Simulation summary

[DFT (PBEsol)] monoclinic HfO2 (space group P21/c), interstitial F, charge -1: fluorine–oxygen separation for the 2nd to 3rd closest neighbouring oxygen atoms = 2.33 Å, F–O stretching force constant for the 2nd to 3rd nearest O atoms = 5.2 eV/Å², interatomic distance r(F–O) to the 4th closest O atom = 2.43 Å, F–O stretching force constant for the 4th nearest O atom = 4.1 eV/Å², interatomic distance r(F–O) to the 5th closest O atom = 2.45 Å, F–O stretching force constant for the 5th nearest O atom = 3.5 eV/Å²